First-principles data

| Compound | Symmetry | Theory | Bulk elastic modulus [GPa] |
|---|---|---|---|
| CoGa₂ | Fddd, #70 | r²SCAN+rVV10 | 142 |